Simulation summary

[DD-r²SCAN] HfO2 (space group Pca21), Al on Hf's site next to La on Hf's site, in its lowest form at each charge (remark: not checked against measurements): lowest eigenvalue of the elastic dipole tensor in charge state -2, with the Fermi level at the VBM (positive for lattice expansion) = 4.4 eV, middle eigenvalue of the elastic dipole tensor, charge state -2, EF at the valence band maximum (positive for lattice expansion) = 15.6 eV, highest principal component of the elastic dipole tensor, P_max (charge state -2, Fermi level at the valence band maximum, positive for expansion of the host) = 24.8 eV
[DFT-PBEsol] θ-tantalum mononitride (space group #187), vacancy–chromium defect pair (v_Ta–Cr_Ta), in the lowest form on its migration path (remark: not checked against measurements): lowest principal value of the force dipole tensor (positive when it dilates the crystal) = -34.2 eV, intermediate eigenvalue of the elastic dipole tensor (positive for lattice expansion) = -14.9 eV, highest principal component of the elastic dipole tensor, P_max (positive for expansion of the host) = -9.9 eV
[DFT-HSE06] A-type lanthana, oxygen–germanium defect pair (O_i–Ge_La), in its lowest form at each charge (remark: the supercell may bias an open shell's anisotropy; not checked against measurements): lowest eigenvalue of the elastic dipole tensor in charge state +2, with the Fermi level at the VBM (positive for lattice expansion) = -2.2 eV, middle eigenvalue of the elastic dipole tensor, charge state +2, EF at the valence band maximum (positive for lattice expansion) = 3.4 eV, highest principal component of the elastic dipole tensor, P_max (charge state +2, Fermi level at the valence band maximum, positive for expansion of the host) = 14.2 eV
[DFT-r2SCAN] 3C-silicon carbide (space group #216), boron–aluminum defect pair (B_Si–Al_Si), in its lowest form at each charge (remark: not checked against measurements): lowest principal elastic dipole moment at charge 0 (positive sign: defect expands the lattice) = -6.0 eV, intermediate eigenvalue of the elastic dipole tensor in charge state 0 (positive for lattice expansion) = -0.6 eV, P1 in the 0 charge state (elastic dipole principal values ordered P1 ≥ P2 ≥ P3, positive for dilatation of the crystal) = -0.2 eV
[DFT-r2SCAN] silicon, complex formed by vanadium in an interstitial position and a substitutional gold dopant, in its lowest form at each charge: lowest eigenvalue of the elastic dipole tensor in charge state -1, with the Fermi level at the VBM (positive for lattice expansion) = 2.4 eV, middle eigenvalue of the elastic dipole tensor, charge state -1, EF at the valence band maximum (positive for lattice expansion) = 2.4 eV, highest principal component of the elastic dipole tensor, P_max (charge state -1, Fermi level at the valence band maximum, positive for expansion of the host) = 9.9 eV
[DD-r²SCAN] low quartz (silicon dioxide), magnesium–carbon defect pair (Mg_Si–C_O), in its lowest form at each charge (remark: the supercell may bias an open shell's anisotropy; depends on the cell's size; not checked against measurements): lowest eigenvalue of the elastic dipole tensor in charge state -1, with the Fermi level at the VBM (positive for lattice expansion) = -13.9 eV, middle eigenvalue of the elastic dipole tensor, charge state -1, EF at the valence band maximum (positive for lattice expansion) = 1.3 eV, highest principal component of the elastic dipole tensor, P_max (charge state -1, Fermi level at the valence band maximum, positive for expansion of the host) = 17.0 eV
[DFT-r2SCAN] β-gallium(III) oxide, cadmium replacing gallium (Cd_Ga), in its lowest form at each charge (remark: the supercell may bias an open shell's anisotropy; not checked against measurements): lowest eigenvalue of the elastic dipole tensor in charge state +1, with the Fermi level at the VBM (positive for lattice expansion) = 6.9 eV, middle eigenvalue of the elastic dipole tensor, charge state +1, EF at the valence band maximum (positive for lattice expansion) = 10.4 eV, highest principal component of the elastic dipole tensor, P_max (charge state +1, Fermi level at the valence band maximum, positive for expansion of the host) = 11.5 eV
[DFT-HSE06] θ-aluminum oxide (space group #12), hafnium–fluorine defect pair (Hf_Al–F_O), in its lowest form at each charge (remark: not checked against measurements): lowest eigenvalue of the elastic dipole tensor in charge state -2, with the Fermi level at the VBM (positive for lattice expansion) = 16.3 eV, middle eigenvalue of the elastic dipole tensor, charge state -2, EF at the valence band maximum (positive for lattice expansion) = 24.1 eV, highest principal component of the elastic dipole tensor, P_max (charge state -2, Fermi level at the valence band maximum, positive for expansion of the host) = 25.4 eV
[DFT-HSE06] wurtzite ZnO (space group P63mc), Ag on Zn's site next to a vacancy of O, in its lowest form at each charge (remark: not checked against measurements): lowest eigenvalue of the elastic dipole tensor in charge state -1, with the Fermi level at the VBM (positive for lattice expansion) = -3.7 eV, middle eigenvalue of the elastic dipole tensor, charge state -1, EF at the valence band maximum (positive for lattice expansion) = -3.3 eV, highest principal component of the elastic dipole tensor, P_max (charge state -1, Fermi level at the valence band maximum, positive for expansion of the host) = -1.5 eV
[DFT-HSE06] CuAu-I ordered InGaAs2 (space group #115), platinum replacing gallium (Pt_Ga), an ordered alloy, in its lowest form at each charge (remark: the spin is unsure; not checked against measurements): lowest eigenvalue of the elastic dipole tensor in charge state +1, with the Fermi level at the VBM (positive for lattice expansion) = -6.1 eV, middle eigenvalue of the elastic dipole tensor, charge state +1, EF at the valence band maximum (positive for lattice expansion) = -4.5 eV, highest principal component of the elastic dipole tensor, P_max (charge state +1, Fermi level at the valence band maximum, positive for expansion of the host) = 7.7 eV
[DD-r²SCAN] cubic boron arsenide (space group #216), iron replacing boron (Fe_B), in its lowest form at each charge (remark: not checked against measurements): lowest eigenvalue of the elastic dipole tensor in charge state -1, with the Fermi level at the VBM (positive for lattice expansion) = 12.6 eV, middle eigenvalue of the elastic dipole tensor, charge state -1, EF at the valence band maximum (positive for lattice expansion) = 12.6 eV, highest principal component of the elastic dipole tensor, P_max (charge state -1, Fermi level at the valence band maximum, positive for expansion of the host) = 15.1 eV
[DD-r²SCAN] tetragonal rutile stannic oxide, cobalt replacing tin (Co_Sn), in its lowest form at each charge (remark: the spin is unsure; the supercell may bias an open shell's anisotropy; not checked against measurements): lowest eigenvalue of the elastic dipole tensor in charge state +1, with the Fermi level at the VBM (positive for lattice expansion) = -16.4 eV, middle eigenvalue of the elastic dipole tensor, charge state +1, EF at the valence band maximum (positive for lattice expansion) = -15.4 eV, highest principal component of the elastic dipole tensor, P_max (charge state +1, Fermi level at the valence band maximum, positive for expansion of the host) = -11.2 eV
[DFT-HSE06] monoclinic zirconium dioxide, fluorine–titanium defect pair (F_i–Ti_Zr), in its lowest form at each charge (remark: not checked against measurements): lowest eigenvalue of the elastic dipole tensor in charge state -1, with the Fermi level at the VBM (positive for lattice expansion) = -6.9 eV, middle eigenvalue of the elastic dipole tensor, charge state -1, EF at the valence band maximum (positive for lattice expansion) = -3.8 eV, highest principal component of the elastic dipole tensor, P_max (charge state -1, Fermi level at the valence band maximum, positive for expansion of the host) = -1.6 eV
[DFT-r2SCAN] cubic yttria (space group #206), vacancy–carbon defect pair (v_O–C_O), in the lowest form on its migration path (remark: a rival form or path lies close; not checked against measurements): lowest eigenvalue of the elastic dipole tensor in charge state -2, with the Fermi level at the VBM (positive for lattice expansion) = 7.0 eV, middle eigenvalue of the elastic dipole tensor, charge state -2, EF at the valence band maximum (positive for lattice expansion) = 10.0 eV, highest principal component of the elastic dipole tensor, P_max (charge state -2, Fermi level at the valence band maximum, positive for expansion of the host) = 15.1 eV
[DFT-HSE06] gallium(III) arsenide, hydrogen–sulfur defect pair (H_i–S_As), in its lowest form at each charge (remark: the pair may not be bound): lowest eigenvalue of the elastic dipole tensor in charge state +2, with the Fermi level at the VBM (positive for lattice expansion) = 3.9 eV, middle eigenvalue of the elastic dipole tensor, charge state +2, EF at the valence band maximum (positive for lattice expansion) = 4.4 eV, highest principal component of the elastic dipole tensor, P_max (charge state +2, Fermi level at the valence band maximum, positive for expansion of the host) = 8.5 eV
[DFT-r2SCAN] gold, molybdenum–vacancy pair (v_Au–Mo_Au), in the lowest form on its migration path (remark: the same calculation in PBEsol missed its lab check): lowest principal value of the force dipole tensor (positive when it dilates the crystal) = -7.6 eV, intermediate eigenvalue of the elastic dipole tensor (positive for lattice expansion) = -7.2 eV, highest principal component of the elastic dipole tensor, P_max (positive for expansion of the host) = -7.2 eV